{"compound": "ordered Mg₀.₅Cd₀.₅Se", "space_group": "R3m", "system": "(112̄0) slab, 10.8 Å film", "method": "DFT (PBEsol)", "IP [eV]": 5.92}
{"compound": "ordered InP₀.₅Sb₀.₅", "space_group": "R3̄m", "system": "(112̄0) slab, 8.0 Å film", "method": "PET-OMAD-S (machine-learned potential)", "surface energy per unit area [J/m²]": 0.60}
{"compound": "RhLaGe₃", "space_group": "Fmm2", "system": "neutral Ge on the Rh site (GeRh), under +1.2% of biaxial strain in the (110) plane (on the ordered crystal's own axes), 25-atom cell", "method": "AM05", "average DOS within approximately ±0.4 eV of the Fermi level [states/eV per atom]": 0.349}
{"compound": "AuInTe2", "space_group": "R3m", "system": "(11-20) surface, 6.8 Å film", "method": "DFT (PBEsol)", "average distance from each atom to its closest neighbor [Å]": 2.711, "film thickness (nucleus to nucleus) [Å]": 5.299, "shortest interatomic contact [Å]": 2.659}